First-principles data

Task: estimate the r2SCAN+rVV10//rev-vdW-DF2 result for the reaction SiH3N(CH3)2* → SiH2N(CH3)2* + H* on Ni-terminated δ-Ni2Si(100) (axes b < a < c) precovered with 2.9 PF3 per nm² (lateral cell area: 1.05 nm²) (remark: the same calculation in rev-vdW-DF2 missed its lab check on clean surfaces' barriers; the layer rearranges into a higher form than its reference, and a lower one may exist; an adsorbed state may be short-lived; it may split as it lands).
Answer: activation barrier relative to the adsorbed reactant 0.08 eV

Task: estimate the rev-vdW-DF2 result for the reaction NHNH* → 2 NH* on Ir(100) (remark: this method missed its lab check).
Answer: activation barrier relative to the adsorbed reactant 0.55 eV and apparent activation energy relative to the gas-phase reactant -2.71 eV

Task: estimate the r2SCAN+rVV10//rev-vdW-DF2 result for Rh(100): cyclo[C(CHCHO)CHCHCHCH]* → cyclo[C(CHCH)CHCHCHCH]* + O* (remark: the same calculation in rev-vdW-DF2 missed its lab check).
Answer: activation barrier relative to the adsorbed reactant 1.36 eV and apparent activation energy relative to the gas-phase reactant -4.24 eV

Q: What does r2SCAN+rVV10//rev-vdW-DF2 give for Pt(111): cyclo[CCH2CH2CHCCHCH2CH]* → cyclo[CCHCH2CHCCHCH2CH]* + H* (remark: the same calculation in rev-vdW-DF2 missed its lab check)?
A: The activation barrier relative to the adsorbed reactant is 0.75 eV.

Q: What does RPBE//rev-vdW-DF2 give for the reaction Si2Cl6* → 2 SiCl3* on Ni/Si-terminated NiSi(111) precovered with 1.9 Me-amd per nm² (1.54 nm² cell, Me-amd: N,N'-dimethylacetamidinate) (remark: the search may have missed a lower arrangement of the layer; only an estimate, as no saddle converged; the reactant is unbound in this method, so this means little)?
A: The activation barrier relative to the adsorbed reactant is 1.24 eV.

Task: estimate the optB88-vdW//rev-vdW-DF2 result for the reaction AlH(CH3)2* → AlH(CH3)* + CH3* on Al/Sc-terminated Al3Sc(111) precovered with 5.2 I per nm² (1.16 nm² cell) (remark: the same calculation in rev-vdW-DF2 missed its lab check on clean surfaces' barriers; an adsorbed state may be short-lived; only an estimate, as no saddle converged).
Answer: activation barrier relative to the adsorbed reactant 0.91 eV

Q: What does rev-vdW-DF2 give for the reaction HCOOH* → COOH* + H* on Ru(0001) precovered with 1.3 COD per nm² (1.59 nm² cell, cod: 1,5-cyclooctadiene) (remark: this method missed its lab check on clean surfaces' barriers)?
A: The activation barrier relative to the adsorbed reactant is 0.22 eV and the reverse reaction barrier with respect to separately adsorbed products is 1.20 eV.

Q: What does r2SCAN+rVV10//rev-vdW-DF2 give for the reaction CH2C(CH2)NH* → CH2C(CH2)N* + H* on Al-terminated NiAl(100) (remark: the same calculation in rev-vdW-DF2 missed its lab check)?
A: The activation barrier relative to the adsorbed reactant is 1.39 eV.

Q: What does rev-vdW-DF2 give for the reaction PH* → H* + P* on Al/Cu-terminated θ-CuAl2(101) (remark: this method missed its lab check)?
A: The activation barrier relative to the adsorbed reactant is 0.51 eV.

Task: estimate the r2SCAN+rVV10//rev-vdW-DF2 result for the HF* → F* + H* elementary step on the (112) facet of tetragonal MoSi2 (Si termination, 16.9 F/nm² precoverage) (lateral cell area: 1.24 nm²) (remark: the same calculation in rev-vdW-DF2 missed its lab check on clean surfaces' barriers; the surface itself rearranges; the layer has a lower arrangement that the search missed; the barrier may be too high, as the path starts above the reactants' lowest state; the layer rearranges into a higher form than its reference, and a lower one may exist; may include a further rebuilding of the surface).
Answer: activation barrier relative to the adsorbed reactant 0.92 eV

Task: estimate the optB88-vdW//rev-vdW-DF2 result for the elementary step Al(CH3)3* → Al(CH3)2* + CH3* on the Al-terminated D0₂₃-ZrAl3(110) slab (remark: the same calculation in rev-vdW-DF2 missed its lab check; it probably has a faster way to split; further bonds break past the saddle; the top lies below the separated reactants or products).
Answer: activation barrier relative to the adsorbed reactant 0.01 eV and apparent activation energy relative to the gas-phase reactant -1.16 eV

Task: estimate the optB88-vdW//rev-vdW-DF2 result for the elementary step HfHF* → HfH* + F* at the Hf/N-terminated (100) surface of HfN (remark: the same calculation in rev-vdW-DF2 missed its lab check).
Answer: activation barrier relative to the adsorbed reactant 1.50 eV